Simulation summary

PBEsol gives monoclinic Sc2In2BN5 (space group Cm, No. 8) a mean distance d_avg of the 6 nearest atoms from the B site of 2.120 Å.
LDA gives ScInBN3 (space group C2/m) a mean distance d_avg of the 6 nearest atoms from the B site of 2.144 Å.
PBEsol gives monoclinic Sc2InBN4 (space group P2/m, No. 10) a mean distance d_avg of the 6 nearest atoms from the B site of 2.563 Å.